crystal  space group  system  theory  result
CrSe2  R3m  at 600 K  r²SCAN+rVV10  median group velocity of heat-carrying phonons along the direction of lowest thermal conductivity 1.3 km s⁻¹; median τph (heat carriers, lowest-κ direction) 40 ps
PKU-5 (Al4B6O15)  -  at 600 K  r2SCAN  v_median of heat carriers along the axis of largest κ 4.0 km s⁻¹; median lifetime of heat-carrying phonons along the direction of highest thermal conductivity 5.0 ps